DFT results

formula & symmetry & theory & remark & result \\
\hline
monoclinic VMg5O6 & C2/m & DFT-HSE06 & - & theoretical energy band gap 3.2 eV \\
rhombohedral ordered Mg0.25Hg0.75O & R-3m & r2SCAN+rVV10 & - & net magnetic moment μ 0.0 μ_B/atom \\
KYMo2O8 & Pbcn & r2SCAN+rVV10 & - & shear modulus of elasticity 19 GPa; Young's modulus 49 GPa \\
Zr2VAl3 & P63/mmc & DFT-r2SCAN & - & mass density 4.86 g/cm³; energy above the convex hull of competing phases 9 meV atom⁻¹; cohesive energy per atom 5.00 eV atom⁻¹; DOS at the Fermi level 0.20 per eV per atom \\
hexagonal CuBaO2 & P6/mmm & r2SCAN+U & - & volume per atom 18 Å³/atom \\
monoclinic SnLa2O5 & P21/c & r2SCAN+rVV10 & - & enthalpy of formation -3.1 eV atom⁻¹ \\
triclinic MoVS4F & P1 & r2SCAN+rVV10 & the magnetic order is undecided & site magnetic moment (max.) 1.73 μB; saturation magnetic polarisation Js 0.10 T; unsigned degree of spin polarisation at EF 64 %; energy of the lowest non-ferromagnetic order relative to the ferromagnetic state 0.0 meV per magnetic atom \\
cubic SnRhCoHf & F-43m & DFT-r2SCAN & - & shear modulus of elasticity 74 GPa; Young's modulus 196 GPa \\
monoclinic Pd5NiBa3 & Cm & DFT-r2SCAN & - & volume per atom 21 Å³/atom \\
tetragonal InHg2AgTe4 & I-4 & r2SCAN+rVV10 & - & enthalpy of formation -0.2 eV atom⁻¹ \\
orthorhombic Cr2WV & Pmma & DFT-r2SCAN & - & mass density 10.09 g/cm³; energy above the convex hull of competing phases 22 meV atom⁻¹; cohesive energy per atom 4.92 eV atom⁻¹; DOS at the Fermi level 0.40 per eV per atom \\
Ag2ZnSnS3 & P21 & r2SCAN+rVV10 & - & mass density 5.59 g/cm³; energy above the convex hull of competing phases 28 meV atom⁻¹; cohesive energy per atom 3.43 eV atom⁻¹ \\
Be8SiC5 & I-4m2 & DFT-HSE06 & - & theoretical direct gap Eg^dir 2.06 eV \\
hexagonal SnCu6 & P63/m & DFT-r2SCAN & - & net magnetic moment μ 0.0 μ_B/atom \\
orthorhombic Cd3TeSe2 & Fdd2 & r2SCAN+rVV10 & - & net magnetic moment μ 0.0 μ_B/atom \\
orthorhombic PdV3Sb3 & Ama2 & r2SCAN+rVV10 & - & enthalpy of formation -0.3 eV atom⁻¹ \\